First-principles data

HfZrO4 (space group Pc), W on Hf's site next to Y on Hf's site, polar orthorhombic phase, Hf and Zr in alternate (001) planes, charge -1, spin 1, about C1 symmetry, nucleus: Zr with 7 O at 2.05 to 2.24 Å, 3.43 Å from the atom with the most spin
functional: HSE06 hybrid DFT
remark: hardly checked against measurements for such a metal; the isotropic part is numerically unsure by about 3 MHz; the isotropic part lacks core polarization
⁹¹Zr Fermi contact term A_iso: -7.98 MHz

m-ZrO2, La(Zr)-Al(Zr), charge -1, spin 1/2, about C1 symmetry, nucleus: Zr with 7 O at 2.08 to 2.22 Å, 3.1 Å from the atom with the most spin
functional: PBEsol on HSE06 geometries
remark: this charge is never the stable one; the isotropic part is numerically unsure by about 3 MHz; the isotropic part lacks core polarization
⁹¹Zr Fermi contact term A_iso: 5.22 MHz

wurtzite AlN (space group P6_3mc, #186), N(i)-Zr(Al), charge +1, spin 1/2, about C1 symmetry, nucleus: Zr with 6 N at 2.03 to 2.66 Å, part of the defect, 2.06 Å from the atom with the most spin
functional: DD-PBE0 on HSE06 geometries
remark: the isotropic part is numerically unsure by about 3 MHz; the isotropic part lacks core polarization
⁹¹Zr Fermi contact term A_iso: 9.22 MHz

monoclinic HfO2 (space group P21/c), Y on Hf's site next to Zr on Hf's site, charge +1, spin 1, about C1 symmetry, nucleus: Zr with 7 O at 2.00 to 2.27 Å, part of the defect, 3.65 Å from the atom with the most spin
functional: r²SCAN on HSE06 geometries
remark: the isotropic part is numerically unsure by about 3 MHz; the isotropic part lacks core polarization; in a test radical the isotropic part was over 25% off the all-electron value
⁹¹Zr Fermi contact term A_iso: 0.40 MHz

ZrSiO4 (space group I41/amd), N on O's site next to N on O's site, charge +1, spin 1/2, about C1 symmetry, nucleus: Zr with 6 O at 2.06 to 2.42 Å and 2 N at 2.16 to 2.25 Å, 2.16 Å from the atom with the most spin
functional: PBEsol on HSE06 geometries
remark: a lower, rearranged state exists; the isotropic part is numerically unsure by about 3 MHz; the isotropic part lacks core polarization
⁹¹Zr Fermi contact term A_iso: 7.37 MHz

MgO (space group Fm-3m), Zr on Mg's site, charge 0, spin 1, about D4h symmetry, nucleus: Zr with 6 O at 2.21 to 2.28 Å, part of the defect and with the most spin
functional: r²SCAN on HSE06 geometries
remark: hardly checked against measurements for such a metal; much of the isotropic part may be the PAW potential's error; the isotropic part is numerically unsure by about 3 MHz; the orbital term is left out, and may be large; the isotropic part lacks core polarization; in a test radical the isotropic part was over 25% off the all-electron value
⁹¹Zr Fermi contact term A_iso: 120 MHz